DFT results

r2SCAN+rVV10 run on amorphous SiO2 with 4.1 OH per nm², C atom (in C4H12N, which has no bond to the surface; bonded to 3 H and C; one of 3 alike) of reacted tBuNH2 (turned into C4H12N (with H from the slab, with no bond to the surface)), coverage 0.69 per nm² (remark: one small patch, and a learned potential made the glass; the surface is metastable, as it has a lower form; other products may be lower) finished: bond length d(C-H) = 1.09 angstrom, carbon–carbon bond length = 1.52 angstrom, z − z(top heavy atom of the adsorbate-free surface) = -0.1 angstrom